First-principles data

hybrid DFT (HSE06) run on Ca6Li2NaN3Te3 (C2/m) finished: formation energy = -1.1 eV per atom
DFT-PBEsol run on LaCa4Sr2 (P3m1) finished: formation energy = 0.1 eV per atom
r2SCAN+D3(BJ) run on ordered SnSi0.5Ge0.5O3 (C2/m) finished: formation energy = -1.7 eV per atom
MS2 run on ordered WSe1.25Te0.75 (P3m1) (remark: doubtful: it includes the strain energy of another functional's geometry) finished: formation energy = -0.4 eV per atom